CdHgOTe (P-4), under biaxial strain of -0.75% in the (001) plane by DFT-r2SCAN → energy relative to the unstrained structure 0.303 meV atom⁻¹, half-trace of the in-plane stress tensor (compression negative) -0.254 GPa
Mg3CdBeSeTe4 (Cm) by MACE-MPA-0 (machine-learned potential) → Hill-averaged shear modulus GH 14.52 GPa, Young's modulus (Voigt–Reuss–Hill average) 38.92 GPa, Poisson's ratio from the Hill-averaged bulk and shear moduli 0.340, polycrystalline longitudinal sound velocity 3.773 km/s, transverse wave speed cT in a polycrystalline solid 1.857 km/s, Debye temperature (elastic) 197.8 K
BaSi7P10 (P1), -0.8% biaxial strain in the (001) plane by DFT-PBEsol → orientationally averaged effective hole mass (harmonic average) 0.791 m0, energy relative to the unstrained structure 1.183 meV atom⁻¹, half-trace of the in-plane stress tensor (compression negative) -1.128 GPa
BaSrHgGe (P42/mmc) by DFT-r2SCAN → volume 32.2 Å³/atom